First-principles data

Within PET-OMat-S (machine-learned potential), Ba2VInAl2S8 (space group P-42m) (remark: without LO-TO splitting) is found to have a highest Γ-point phonon frequency of 453 1/cm.
Within MACE-MPA-0 (machine-learned potential), NbWCu2Al4 (space group C2) (remark: without LO-TO splitting) is found to have a highest Γ-point phonon frequency of 383 1/cm.
LaTiFe2Ge2 (space group P-3m1) was studied in SevenNet-l3i5 (machine-learned potential) (remark: without LO-TO splitting), where its highest Γ-point phonon frequency equals 256 1/cm.
Cd4S3Te (space group Cmmm) was studied in PET-MAD-S 1.6 (machine-learned potential) (remark: without LO-TO splitting), where its highest Γ-point phonon frequency equals 239 1/cm.